low-density a-InGaZnO4 model with ρ = 5.53 g·cm⁻³, O atom (bonded to 1 In and 2 Ga; 2.76 Å from the defect) (the higher in coupling of 2 such) at an O vacancy holding one H (charge +1; as H on metal; the missing O was bonded to 2 In, 1 Ga and 1 Zn; nearest metals Ga at 1.7 Å, Zn at 2.0 Å, In at 2.6 Å, In at 2.9 Å and Ga at 3.2 Å); LAK on r2SCAN geometries (remark: such values missed their lab check; a learned potential made the glass); quadrupole coupling C_Q of ¹⁷O 5.73 MHz